{"formula": "CHCHCHCHCHC* ⟶ CHCCHCHCHC* + H* dissociation on the mixed Ru/Si-terminated (110) facet of RuSi (CsCl type)", "xc": "harmonic transition-state theory on r2SCAN+rVV10//rev-vdW-DF2", "remark": "the same calculation in rev-vdW-DF2 missed its lab check on barriers; the barrier may be too low, as DFT didn't follow the whole path", "log10 of the forward rate coefficient in s⁻¹ at 200 °C": 3.8, "log10 of the forward rate coefficient in s⁻¹ at 300 °C": 5.5, "log10 of the forward rate coefficient in s⁻¹ at 400 °C": 6.7, "300 °C reverse rate constant per site at unit coverages, log10(k/s⁻¹)": 5.6}
{"formula": "Hf in place of one Al atom 5.4 Å below the Al-terminated Al3Ti(110) surface", "xc": "rev-vdW-DF2", "remark": "this method missed its lab check on pure metals", "substitution energy of Hf for Al relative to bulk Hf and bulk Al [eV]": 1.15}